Ti2CO in R-3m, neutral titanium vacancy (V_Ti), relative to the pure elements, supercell of 28 atoms
functional: PET-OMat-S (machine-learned potential)
defect formation enthalpy ΔHf: 3.40 eV